Computed values

Task: estimate the r2SCAN+rVV10 result for beta-NaFeO2-type lithium indium selenide.
Answer: crystallographic density Dx 4.48 g cm⁻³, formation energy with respect to competing phases -54 meV atom⁻¹ and atomization energy per atom 3.44 eV per atom
In experiments on it, the density is 4.47 g/cm³ (orthorhombic).

Task: estimate the B3LYP result for La7Ag8GaO16 [Cm] (remark: without LO-TO splitting).
Answer: highest optical phonon frequency at Γ 634 cm^-1

Task: estimate the r²SCAN result for In3SeS3 [No. 217].
Answer: enthalpy of formation -0.67 eV per atom

Q: What does r²SCAN give for ordered ScTe0.25Se0.75 [No. 47]?
A: The magnetic moment is 0.00 μ_B/atom.